Calculated properties

formula, symmetry, system, functional, remark, direction-averaged hole mass m_h (harmonic mean) [m_e], measured
antifluorite sodium oxide, -, under 5 GPa pressure, PBEsol, doubtful, 5.171, -
ordered Sc0.5In0.5N, "R3m, #160", -, vdW-DF-cx, -, 0.903, -
wurtzite zinc telluride, -, under 3 GPa pressure, PBEsol+D3(BJ)+SOC, -, 0.188, "ZnTe (zincblende, F-43m) at ambient pressure: hole mass 0.65 m_e (300 K)"
antifluorite rubidium sulfide, "Fm-3m, #225", -1.6% (001) biaxial strain, PBE+D3(BJ), doubtful, 2.500, -
rock salt sodium hydride, -, -, MS2, -, 1.553, -
wurtzite GeC, P63mc, at 1.5 GPa, TPSS, -, 0.459, -
Ruddlesden-Popper strontium orthotitanate, -, "(001) in-plane biaxial strain of -3%, no out-of-plane cell relaxation", PBEsol, doubtful, 1.348, -
boron nitride, "P-6m2, #187", -1.5% (0001) biaxial strain, rev-vdW-DF2, doubtful, 0.895, -
tetragonal germanium dioxide, -, under 12 GPa pressure, PBE, -, 1.271, -
SnHfO4, "Cmmm, #65", -, r²SCAN, -, 1.667, -
LiNCO, R3m, -, PBEsol, doubtful, 2.039, -
ringwoodite (magnesium orthosilicate), -, -, BLYP, doubtful, 3.373, -